DFT results

PET-MAD-S 1.6 (machine-learned potential) run on zinc-blende BePo (F-43m) finished: formation energy = -0.13 eV atom⁻¹
r²SCAN run on Ga2AlP2As (P1), neutral Ga vacancy (site 3 of 4), simulation box of 24 atoms finished: average nearest-neighbor outward relaxation at the defect site = -0.041 angstrom, largest atomic shift in the host crystal = 0.158 angstrom
r²SCAN run on FeW3 (Fm-3m), Ru atom occupying a W lattice site (next to 8 W), 1/24 substitution finished: DOS near EF (about ±0.4 eV) = 0.698 states/eV per atom, spin polarisation of the electronic states near the Fermi level = 25.74 %, cell spin magnetic moment = 17.17 μ_B, largest on-site spin moment = 2.459 μ_B
GGA-PBEsol run on Mn2Rh3Si (Cmmm), (010) slab, 18.9 Å thick layer finished: surface formation energy = 1.94 J/m²